First-principles data

crystal & symmetry & case & theory & defect formation enthalpy ΔH$_{f}$ [eV] \\
\hline
CdO & R3m & neutral O vacancy, site 3a at 0 0 0.53, O-rich & r²SCAN & 2.45 \\
Li$_{2}$RhGa & F$\bar{4}$3m & neutral point defect $\mathrm{V_{Rh}}$, Rh-rich & r²SCAN & 1.21 \\
TiCoP & Pnma & neutral point defect $\mathrm{V_{Ti}}$, Ti-rich & r²SCAN & 3.47 \\
SrRu2Ge2 & I4/mmm & neutral Ru vacancy, Ru-rich & r²SCAN & 1.30 \\
SrNiGe & Pnma & neutral point defect $\mathrm{V_{Ni}}$, Ni-rich & r²SCAN & 1.09 \\
Ba$_{8}$ZrTi$_{7}$O$_{24}$ & I4mm & neutral point defect $\mathrm{V_{Zr}}$, Zr-rich & r²SCAN & 14.61 \\
Cd2TeSe & P-4m2 & neutral Se vacancy, Se-rich & r2SCAN+rVV10 & 3.02 \\
La$_{2}$Rh$_{7}$ & R$\bar{3}$m & neutral point defect $\mathrm{V_{La}}$, Wyckoff 6c, x = 0, y = 0, z = 0.35, lanthanum-rich & r²SCAN & 4.43 \\
Fe$_{3}$AlC & R$\bar{3}$m & neutral point defect $\mathrm{V_{C}}$, C-rich & r²SCAN & 0.81 \\
dicobalt germanide & Pnma & neutral point defect $\mathrm{V_{Co}}$, Wyckoff 4c, x = 0.17, y = 0.25, z = 0.56, cobalt-rich & r²SCAN & 0.34 \\
Tb$_{5}$Ru$_{19}$P$_{12}$ & P$\bar{6}$2m & neutral point defect $\mathrm{V_{P}}$, 3f position, fractional coordinates 0.81, 0, 0, P-rich chemical potential & r²SCAN & 4.71 \\
Al$_{3}$TiN$_{4}$ & Pm$\bar{3}$m & neutral point defect $\mathrm{V_{Al}}$, Al-rich & r²SCAN & -0.70 \\